Formula  Functional  Hole mass (harmonic mean over directions) [m_e]  observed
zinc-blende cadmium telluride  PBE+D3(BJ)  0.147  hole mass = 0.66 m_e (zincblende, 77 K)